Crystal, Space group, System, Method, Remark, Result
MnS2, R-3m, -, DFT (LDA), doubtful: it relaxed to a cell whose proportions differ from the given one's by over 8%, net spin moment 0.81 Bohr magnetons per atom
In2V2O7, C2/m, "Pb substituting for In, 12.5% Pb", DFT-PBEsol, -, calculated largest gap near EF 1.097 eV; calculated energy of the lowest unoccupied state relative to the highest occupied state 0.000 eV